DFT results

1. amorphous In-Ga-Zn oxide (In:Ga:Zn = 2:3:1), O atom (bonded to 2 In and 2 Zn; 3.26 Å from the defect) at interstitial H (charge -1; as a hydroxyl; nearest metals Zn at 2.4 Å, In at 2.5 Å, In at 2.5 Å, Ga at 2.7 Å and Ga at 2.7 Å): r2SCAN meta-GGA (remark: such values missed their lab check; a learned potential made the glass; metals trap two of the electrons, and in HSE06 such forms are almost never as stable as charge +1) quadrupole coupling C_Q of ¹⁷O -2.06 MHz, field-gradient asymmetry η 0.67
2. one H atom captured by and sitting in an O vacancy of amorphous SnO$_{2}$, charge -1, with H bonded to Sn at 1.79 Å, Sn at 2.11 Å, and 2.40 Å from the nearest O: r2SCAN meta-GGA (remark: a learned potential made the glass; this method's wavenumbers just missed their lab check) highest harmonic wavenumber of H 1610 cm-1, Bader charge of H -0.43 e
3. (101)-oriented alpha-cristobalite SiO$_{2}$ with 4.9 Q3 Si-OH surface sites per nm², band of the Si-O stretch of OH bonded to Si (2 modes per cell) at the reacting site after the step O-HfCl3* + NH3 → O-HfCl2(NH2)* + HCl (earlier: HfCl4 binds at O-H and loses Cl as HCl), 1.6 nm² cell: rev-vdW-DF2 (remark: such values missed their lab check in r2SCAN+rVV10; the product may have lower forms) harmonic wavenumber (intensity-weighted mean) 944 cm-1
4. 2H-AlN, $\mathrm{C_{N}}$-$\mathrm{Si_{Al}}$ complex, charge +1, spin 1/2, about Cs symmetry, nucleus: Si with 3 N at 1.78 Å and 1 C at 1.82 Å, part of the defect, 1.82 Å from the atom with the most spin: HSE06 hybrid DFT net spin on the atom (in its Voronoi cell) 0.005 electrons, net s spin on the atom (in its PAW sphere) -0.003 electrons, net p spin on the atom (in its PAW sphere) -0.006 electrons, net d spin on the atom (in its PAW sphere) 0.006 electrons
5. one S atom on free-standing graphene with a four-atom hole (one C and its three neighbours): rev-vdW-DF2 on r2SCAN+rVV10 geometries (remark: barely checked against measurements) binding energy (at its deepest site, against the free atom, positive if bound) 4.78 eV, energy relative to an adatom on the pristine sheet (at its deepest site) -3.95 eV
6. amorphous Ga-Zn oxide (Ga:Zn = 2:1), Ga atom (bonded to 4 O at 1.80 to 1.90 Å) (the lower in coupling of 2 such), defect-free, quenched sample 5: LAK on r2SCAN geometries (remark: such values missed their lab check; a learned potential made the glass) quadrupole coupling C_Q of ⁷¹Ga 20.3 MHz
7. beta-Ga$_{2}$O$_{3}$ (#12), $\mathrm{C_{O}}$-$\mathrm{Fe_{Ga}}$ complex, charge +1, spin 2, on the Ga site with 6 O at a mean 2.00 Å and the O site with 3 Ga at a mean 1.87 Å, about Cs symmetry, nucleus: Ga with 4 O at 1.83 to 1.86 Å, 3.35 Å from the atom with the most spin, mean of 2 alike: r2SCAN on HSE06 geometries (remark: may be spin-contaminated; the isotropic part lacks core polarization; in a test radical the isotropic part was over 25% off the all-electron value) isotropic ⁶⁹Ga hyperfine coupling a 10.6 MHz, axial ⁶⁹Ga hyperfine coupling b (A∥ = a + 2b) 1.02 MHz
8. amorphous Si2N2O with 1.7 NH2, 3.4 OH and 3.4 NH per nm², etch step (*NH)(*O)Si(OH)2 + H2O(g) → (*O)Si(OH)3 + *NH2 (H2O breaking the Si-N back bond; once the site has reacted with 1 H2O), at the Si that starts bonded to O at 1.62, O at 1.63, O at 1.66 and N at 1.71 Å, whose 1.71 Å bond breaks, 1.18 nm² cell: RPBE//r2SCAN+rVV10 (remark: not checked against measurements; one patch of a glass that a learned potential made; one site of one small amorphous model; the surface is metastable, as it has a lower form) adsorption energy before reaction (negative if bound) -0.43 eV, reaction energy (from the separated reactants to the product, at the best site found) 1.24 eV